First-principles data

We ran HSE06 on Zn-site Ru in wurtzite OZn in P6_3mc and found that its lowest stable net charge is 0.00 e.
We ran r²SCAN on a Zn atom (bonded to 4 O; 3.31 Å from the defect) at interstitial H (charge -1; as H on metal; nearest metals Ga at 1.6 Å, Zn at 2.7 Å, Ga at 3.1 Å, Ga at 3.2 Å and Zn at 3.3 Å) in amorphous In-Ga-Zn-O (In:Ga:Zn = 1:4:1) (remark: not checked against measurements; a learned potential made the glass; usually not the lowest form at this charge; without the cell's charged background, about 0.2 eV higher per unit of positive charge; with the core hole its sign may differ) and found that its Zn 1s binding energy shift without final-state effects, relative to the Zn average in the defect-free film is -0.17 eV and its Zn 1s binding energy shift without final-state effects, relative to the same atom in the absence of the defect is -0.20 eV.
We ran r²SCAN on r²SCAN+rVV10 geometries on a Si atom (bonded to 3 C and Cl) of intact adsorbed SiMe3Cl on bare (001) surface of monoclinic HfO2 (coverage 0.95 per nm²) (remark: the surface is metastable, as it has a lower form; at best metastable, as a reacted form is lower; a bond of the surface opens) and found that its ground-state Bader charge of Si is 2.77 e, its Si Bader charge (core-hole state, incl. hole charge) is 1.84 e and its adsorbate's uptake of Bader electrons in response to core ionisation (overstates the charge transfer) is 0.12.
When the first transition state in the aqueous oxidation of the Si-Si bond of SiHF-Si on an edge of a ten-atom cage cut from silicon and capped with H, as on a (100) face (a cluster model of silicon) by peracetic acid with HF (3 further explicit waters, etchant at 1 mol/L, its parts already together, multistep oxidation; at this point: Si-O forms and H transfer) is calculated with ωB97M-V/SMD//B3LYP-D4, the Wiberg bond order between the central Si and the leaving Si is 0.95, the net atomic charge of the silicon centre from intrinsic atomic orbitals is 0.77 e, the net atomic charge of the leaving Si from IAO population analysis is -0.01 e and the Wiberg bond index (WBI) for the incipient Si–O bond is 0.21.
When the aqueous cleavage of the Si-O bond of Si(OSiH3)F2-OSiH3 (a cluster model of SiO2) by H3PO4 (2 further explicit waters, etchant at 1 mol/L, associative path) is calculated with LC-ωPBE-D3(BJ)/SMD//B3LYP-D4 (remark: this method missed its lab check; in ωB97M-V/SMD it lies below a neighboring minimum, so is no barrier from that side), the activation free energy from the separated reactants to the first transition state (Si–O bond formation) at 25 °C is 23.8 kJ mol⁻¹ and the TS2 free energy referenced to the free reactants (H-transfer step, T = 25 °C) is 45.3 kJ mol⁻¹.
When an O atom (of a hydroxyl; neighbours Ga at 1.86 Å (which has 4 O), In at 2.32 Å (4 O); H at 0.989 Å; 0.99 Å from the defect) at interstitial H (charge -1; as a hydroxyl; nearest metals Ga at 2.4 Å, In at 2.6 Å, Ga at 2.7 Å, Ga at 2.9 Å and Ga at 2.9 Å) in In-Ga-O in the amorphous phase (In:Ga at. ratio 1:5) is calculated with r²SCAN ΔSCF (remark: a learned potential made the glass; metals trap two of the electrons, and in HSE06 such forms are almost never as stable as charge +1; without the cell's charged background, about 0.2 eV higher per unit of positive charge), the oxygen 1s core-level binding energy minus its mean value in the film without defects is 0.89 eV.
When hydrogen interstitial (H_i) in low-density amorphous InGaZnO4, density 5.53 g/cc (168-atom sample no. 4, Fermi level at the conduction band minimum, against ½H2) is calculated with HSE06 (relaxed in HSE06) (remark: a learned potential made the glass; the activation energy is too high, to judge by measurements; corrected for the glass's own relaxation), the E_form,min + E_mig (long-range), charge +1 is 0.39 eV.
When a Ga atom (neighbours O at 1.84, 1.87, 1.89 and 1.89 Å; nearest metal Ga at 3.14 Å; 2.99 Å from the defect) at an O vacancy holding one H (charge 0; as H on metal; the missing O was bonded to 2 Ga and 1 Zn; nearest metals Ga at 1.6 Å, Zn at 1.8 Å, Ga at 3.0 Å, Zn at 3.3 Å and Ga at 3.4 Å) in Ga-Zn-O in the amorphous phase (Ga:Zn at. ratio 2:1) is calculated with r²SCAN (remark: a learned potential made the glass; this form is never the stable one in HSE06), the N_s↑ − N_s↓ in the atom's PAW sphere is 0.005 electrons, the spin-up minus spin-down p occupancy of the atom's PAW sphere is 0.005 electrons and the d-orbital spin population in the atom's PAW sphere is 0.002 electrons.
When the B–In complex (B_Ga–In_Ga) in wurtzite GaN (charge 0, atom: In with 4 N at 2.10 to 2.14 Å, part of the defect) is calculated with PBEsol ΔSCF on r²SCAN geometries (remark: such values missed their lab check, which had only other elements), the In 3d XPS chemical shift vs. In on the Ga site (q = 0) is 0.05 eV.
When an unsupported 6-cation-layer Hf0.5Zr0.5O2 (-111) slab cleaved from the monoclinic P21/c phase (Hf and Zr in alternate planes, bare, doped with 1 Mg for Hf and 1 O vacancy per 44 Å² cell, dopants in the middle layers) is calculated with r²SCAN on r²SCAN+rVV10 geometries (remark: not checked against measurements), the ΔE_sol for host + rock-salt MgO → Mg-doped host + monoclinic HfO2 is 1.974 eV per Mg and the absolute difference in vacuum-level step between the doped and undoped films is 0.16 eV.
When a Co atom (bonded to 7 C, and to Ir of the surface) of intact adsorbed CoCp(CO)2 on (2×2) phase of fcc-site O on Ir(111) at 1/4 ML coverage (coverage 0.98 per nm²) is calculated with PBEsol ΔSCF on r²SCAN+rVV10 geometries (remark: its lab check passed, but had no case like this; its calibration, in a metal, may not carry over; at best metastable, as a reacted form is lower; a bond of the surface opens; less sure for a transition metal in a compound), the Co 2p3/2 core-level binding energy (CLBE, Fermi-level reference, aligned to one measured peak) is 779.01 eV.
We ran r²SCAN on vacancy-mediated Ag diffusion in IrO2 in P4_2/mnm (on Ir's site, paired with a vacancy of Ir) (remark: a structure wasn't relaxed in its final electronic state) and found that its Bader charge of Ag in the lowest-energy configuration is 1.22 e, its magnetic moment of Ag in the lowest-energy state is 0 Bohr magnetons, its ground-state relaxation volume is 0.9 Å³ and its shortest Ag-O distance in the lowest-energy state is 2.01 Å.
We ran r²SCAN+rVV10 on 6L WS2 with AbA-BcB-CaC-AbA-CaC-AbA stacking (sites lettered from the bottom, anions in capitals) (remark: not checked against measurements) and found that its wavefunction weight on layer 6 from the bottom at the valence band edge E_v is 5 %, its conduction band minimum at K relative to the top vacuum level is -4.151 eV, its layer 1 character of the conduction-band minimum (bottom layer = 1) is 100 %, its layer 2 character of the conduction-band minimum (bottom layer = 1) is 0.00 %, its layer 3 character of the conduction-band minimum (bottom layer = 1) is 0.00 % and its layer 4 character of the conduction-band minimum (bottom layer = 1) is 0.00 %.
When the gas-phase oxidative addition Ru(PhEt) + PH3 → RuH(PhEt)(PH2) (PhEt: ethylbenzene) is calculated with PW6B95-D3(BJ)//ωB97X-D3(BJ) (ωB97X-V for some structures) (remark: the same calculation in ωB97M-V missed its lab check on activation energies), the ΔH‡(298 K) relative to separated reactants on the singlet surface is -116.4 kJ mol⁻¹.
We ran HSE06 on a regular Si-Si bond near the SiO2/Si0.75Ge0.25(001) interface with Si0.75Ge0.25 strained to Si (1.5 Å into the Si0.75Ge0.25 from interface 1, total charge 0, reaction: Si-Si + HF → Si-F + H-Si) (remark: one path at one site in one model; not checked against measurements) and found that its energy change from the isolated neutral site and gaseous HF to the initial state is 1.57 eV and its final-state energy, E_FS, with the bare neutral site and HF in the gas phase as the energy zero is -0.07 eV.
When the elementary step Rh(C2H4)2* → Rh(C2H4)* + C2H4* over the Al/Rh termination of RhAl(110) after deposition of 11.9 Al atoms per nm² (1.01 nm² cell) is calculated with optB88-vdW//rev-vdW-DF2 (remark: the same calculation in rev-vdW-DF2 missed its lab check on clean surfaces' barriers), the barrier height from the adsorbed reactant to the transition state is 0.52 eV and the E_TS − E(separately adsorbed products) is 1.28 eV.
We ran PBEsol on tetragonal (P42/nmc) Hf0.25Zr0.75O2 with Si on 3.12% of the cation sites (stress-free, one quasi-random Zr24Hf7SiO64 cell) (remark: the same calculation in r2SCAN+rVV10 missed its lab check) and found that its ⟨ε^S⟩, static relative permittivity is 47.9, its smallest principal component of the clamped static dielectric tensor is 21.1, its middle principal static relative permittivity at fixed strain is 61.1 and its maximum principal value of the clamped static dielectric tensor (constant strain) is 61.5.
When a recoiling N atom in N2OSi2 (sinoite structure, axes c < b < a, bonded to 3 Si, 200-atom cell at 0 K, kicked along [0.24 -0.08 -1], 35° from pointing at a bonded neighbour, on a line that passes 1.0 Å from the Si atom 1.4 Å ahead, one trajectory after a recoil of 24.8 eV) is calculated with r²SCAN molecular dynamics, the number of surviving N vacancies is 1, the number of surviving O vacancies is 0.00, the number of surviving Si vacancies is 0.00, the number of displaced atoms remaining (interstitial, off-site or antisite) is 1, the like-atom replacement count is 0.00 and the final PKA displacement is 4.1 Å.
When perovskite (BaZrO3)_8 containing 1 Zr-site In and 1 O-site F (lowest arrangement found, stress-free, space group Pm, pseudocubic axes a ≤ b ≤ c) is calculated with PBEsol (remark: not checked against measurements; the cell is polar, so this may be a frozen ferroelectric's response; its symmetry isn't settled; includes local shifts around the defects), the ionic polarization calculated from formal charges is 1.7 μC cm⁻².
We ran PBEsol on Ta2 cluster adsorbed on clean ZrN(100) (lowest form found, unreacted with the surface) (remark: the same calculation in r2SCAN+rVV10 missed its lab check) and found that its average adatom–adatom binding energy per atom of the cluster, isolated-adatom reference (positive = attractive) is 1.18 eV, its adatom detachment energy (one atom, final state an isolated adatom) is 2.37 eV, its formation energy per atom relative to the bulk metal is 2.46 eV and its mean adsorption energy per atom relative to free atoms (positive = exothermic) is 6.47 eV.
When SiF3-NHSiH3 (silicon nitride cluster model) + H3PO4 in water at the first intermediate of Si-N cleavage (3 further explicit waters, etchant at 1 mol/L, associative path; at this point: adduct) is calculated with ωB97M-V/SMD//B3LYP-D4, the Wiberg bond order (WBO) of the new silicon–oxygen bond is 0.45.
We ran transition-state theory with Eckart tunneling on PW6B95-D3(BJ)//ωB97X-D3(BJ) on the metathesis reaction Nb(CH3)3Cl2(g) + SiH3N(CH3)2(g) → Nb(N(CH3)2)(CH3)3Cl(g) + SiH3Cl(g) (remark: not checked against measurements) and found that its log₁₀[k_∞(100 °C)/(cm³ molec⁻¹ s⁻¹)] is -25.2, its log₁₀[k_∞(200 °C)/(cm³ molec⁻¹ s⁻¹)] is -23.3, its log₁₀[k_∞(300 °C)/(cm³ molec⁻¹ s⁻¹)] is -22.1 and its log₁₀[k_∞(400 °C)/(cm³ molec⁻¹ s⁻¹)] is -21.1.
We ran r²SCAN+rVV10 on rev-vdW-DF2 geometries on an ordered monolayer of the sulfonic acid C6H6O3S (R-SO3H → RSO3* + ½ H2, R = phenyl) on adsorbate-free Ta(110) surface (5.21 molecules per nm², 2 per cell) (remark: not checked against measurements) and found that its work function of the bare surface is 5.02 eV.
When the La–N complex (La_Zr–N_O) in baddeleyite (O2Zr) (charge -1, spin 1/2, on the O site with 4 Zr at a mean 2.21 Å, about C1 symmetry, nucleus: La with 6 O at 2.24 to 2.46 Å and 1 N at 2.44 Å, part of the defect, 2.44 Å from the atom with the most spin) is calculated with DD-PBE0 on HSE06 geometries (remark: this charge is never the stable one; the isotropic part lacks core polarization), the A_iso(¹³⁹La) is 154 MHz and the ¹³⁹La dipolar hyperfine term A_dip (A∥ = A_iso + 2A_dip) is 70.0 MHz.
We ran HSE06 on Al on Si's site next to La on Hf's site in HfSiO4 in I41/amd (charge -1, spin 1/2, about C1 symmetry, nucleus: O with 1 Si at 1.64 Å and 2 Hf at 2.14 to 2.28 Å, 2.37 Å from the atom with the most spin) and found that its site-projected net spin of p character (PAW sphere) is 0.134 electrons.
We ran HSE06 on r²SCAN geometries on a Ga atom (neighbours O at 1.81, 1.84 and 1.92 Å; H at 1.57 Å; nearest metal Zn at 3.03 Å; 1.57 Å from the defect) at an O vacancy with one H 2.4 Å away (charge 0; as H on metal; the missing O was bonded to 1 In and 2 Ga; the metals nearest to the vacant site are In at 1.8 Å, In at 2.4 Å, Ga at 2.6 Å, Zn at 3.0 Å and Ga at 3.5 Å) in amorphous In-Ga-Zn-O (In:Ga:Zn = 2:1:1) (remark: a learned potential made the glass; this form is never the stable one in HSE06) and found that its N_s↑ − N_s↓ in the atom's PAW sphere is 0.002 electrons, its spin-up minus spin-down p occupancy of the atom's PAW sphere is 0.005 electrons and its d-orbital spin population in the atom's PAW sphere is 0.002 electrons.
When C trapped at a vacancy of O in RuO2 in P42/mnm (C next to 3 Ru, including the vacancy's formation, C taken from CH4 with release of H2, removed O referred to the pure element) is calculated with r²SCAN+rVV10 on rescaled r²SCAN geometries (remark: not checked against measurements; run without spin, though r2SCAN would give the crystal moments), the dissolution energy neglecting zero-point vibrations is 5.27 eV and the energy of solution corrected for zero-point vibrations using r2SCAN frequencies is 4.70 eV.
We ran LAK on r²SCAN geometries on an O atom (bonded to 2 In and 1 Ga; 2.95 Å from the defect) at an O vacancy (charge +2; the missing O was bonded to 3 In and 1 Ga; nearest metals In at 2.1 Å, Ga at 2.2 Å, In at 2.3 Å, In at 2.6 Å and Ga at 3.4 Å) in In-Ga-O in the amorphous phase (In:Ga at. ratio 1:1) (remark: such values missed their lab check; a learned potential made the glass) and found that its ¹⁷O NMR quadrupolar coupling parameter C_Q is 4.80 MHz.
We ran HSE06 on the O–Si complex (O_As–Si_Al) in zincblende AlAs (in its lowest form at each charge) (remark: not checked against measurements) and found that its formation enthalpy change ΔH_f of the defect (q = +1, E_F = E_VBM) at -1.5% hydrostatic volumetric strain is -175 meV, its formation enthalpy change ΔH_f of the defect (q = +1, E_F = E_VBM) at +1.5% hydrostatic volumetric strain is 165 meV, its change in defect formation energy at -2% biaxial strain in the (001) plane, most favorable orientation, charge state +1, Fermi level at the VBM is -191 meV, its change in defect formation energy at +2% biaxial strain in the (001) plane, most favorable orientation, charge state +1, Fermi level at the VBM is 340 meV, its ΔE_form (-1% strain, uniaxial stress ∥ [110], q = +1, E_F at VBM, most stable orientation) is -59 meV and its ΔE_form (+1% strain, uniaxial stress ∥ [110], q = +1, E_F at VBM, most stable orientation) is 24 meV.
When the reaction Ru(chd)(CO)3(g) + O3(g) → Ru(s) + C6H6(g) + 3 CO2(g) + H2(g) (chd: 1,3-cyclohexadiene) is calculated with ωB97M(2) with measured sublimation enthalpies (remark: the same calculation in ωB97M-V missed its lab check), the reaction enthalpy ΔH at T = 298 K is -8.57 eV.
When the etch step *AlF2 + HCl(g) → *AlF2-Cl + H (on 1 O) (HCl splitting its H-Cl bond) on fluorinated α-Al2O3(0001) with surface densities of 5.1 nm⁻² terminal F and 5.1 nm⁻² bridging F (1.37 nm² cell) is calculated with r²SCAN+rVV10, the final-state length of the newly formed Al–Cl bond is 2.12 Å.
When 3C-SiC (F-43m) with Mn on 3.12% of the Si sites (1.5×10²¹ cm⁻³) (periodic array of neutral dopants, at the undoped r2SCAN lattice) is calculated with r²SCAN (remark: not checked against measurements), the mean normal strain (ε_xx + ε_yy + ε_zz)/3 on freeing the cell is 0.140 %, the relative change in lattice parameter per unit dopant concentration is 0.92 Å³ and the calculated bandgap variation arising from impurity-induced lattice strain alone is 0.003 eV.